Calculated properties

r2SCAN+rVV10 predicts that LiClO4·3H2O in P63mc has a minimum hydrogen–oxygen bond distance d_min of 0.97 Å, a minimum chlorine–oxygen bond distance d_min of 1.44 Å and a minimum lithium–oxygen bond distance d_min of 2.08 Å.

r2SCAN gives Sr3Ga3N5 in P-1 a computed electronic band gap of 1.89 eV.